DFT results

Compound & System & Method & Remark & Result \\
\hline
a parallel bilayer of CdI2-type CaCl2 on InSe midway between AbbA BcA and AbbA CaB stacking & sites lettered from the bottom, anions in capitals, strained to a common lattice & LDA & not checked against measurements & stacking energy relative to AbbA BcA 12.98 meV per unit cell; vertical separation between the closest atomic planes of neighboring layers 3.058 angstrom; potential step ΔV (upper minus lower vacuum) 103.0 mV \\
a parallel bilayer of SnS2 on GaS in AbbA AbC stacking & sites lettered from the bottom, anions in capitals, strained to a common lattice & HSE06-D3(BJ) on r2SCAN+rVV10 geometries & not checked against measurements; sensitive to the layer spacing, which this method didn't relax & stacking energy relative to AbbA BcA 96.27 meV per unit cell \\